DFT-PBEsol run on Ni2AuGa in Pmma, (001) surface, 12.3 Å film finished: surface energy = 1.77 J/m²
DFT-r2SCAN run on indium oxide (In2O3) in R-3, (11-20) face, 8.3 Å thick layer finished: surface energy = 1.32 J/m²
MEAM (force field) run on Co7Pt6 in R-3m, (10-11) surface, 12.1 Å film finished: surface energy = 0.42 J/m²
MACE-MPA-0 (machine-learned potential) run on ordered NbNiGe0.5Si0.5(110) slab in Pmc21, 9.8 Å thick layer finished: surface energy = 2.34 J/m²
DFT-HSE06 run on La2Pt2In(100) slab in P4/mbm, 7.8 Å thick layer (remark: doubtful: it includes the strain energy of another functional's geometry) finished: surface energy = 1.23 J/m²
DFT-r2SCAN run on NiSe in P42/mnm, (101) surface, 9.3 Å film finished: surface energy = 0.63 J/m²
DFT-PBEsol run on Cs2MoO2S2(001) slab in C2/c, 13.1 Å thick layer finished: surface energy = 0.12 J/m²
DFT-PBEsol run on Ti2CoPd in P4/mmm, (110) surface, 4.0 Å film finished: surface energy = 2.02 J/m²
DFT-PBEsol run on Co3Pt5(110) slab in P4/mmm, 5.7 Å thick layer finished: surface energy = 2.56 J/m²
DFT-HSE06 run on ordered Mg0.4Cd0.6Se0.4Te0.6(010) slab in Imm2, 6.7 Å thick layer finished: surface energy = 0.33 J/m²
vdW-DF3-opt1 run on ZnHfN2(11-20) slab in R-3m, 6.6 Å thick layer (remark: doubtful: it includes the strain energy of another functional's geometry) finished: surface energy = 1.39 J/m²
SG4 run on In2AlF6 in C2/m, (010) surface, 10.8 Å film (remark: doubtful: it includes the strain energy of another functional's geometry) finished: surface energy = 0.17 J/m²